Compound & Symmetry & System & Theory & Remark & Result \\
\hline
TiSSe & P3m1 & 2D sheet, 3-layer & vdW-DF2 & - & calculated band-gap energy 0.0 eV \\
Hf$_2$CO & R$\bar{3}$m & - & SevenNet-0 (machine-learned potential) & - & G$_{Hill}$ 80.72 GPa; E$_{VRH}$ 214.9 GPa; elastic modulus C$_{11}$ 347.0 GPa; elastic modulus C$_{12}$ 165.9 GPa; elastic modulus C$_{13}$ 154.4 GPa; elastic modulus C$_{33}$ 280.5 GPa \\
Na4RuPtSb4 & P-1 & neutral Sb vacancy, 30-atom cell, from the pure elements & revTPSS & doubtful: it includes the strain energy of another functional's geometry & ΔE$_f$ 1.7 eV \\
Au2AgPd & P-6m2 & (11-20) surface, 4.3 Å film & MACE-MPA-0 (machine-learned potential) & - & surface energy 1.0 J/m2 \\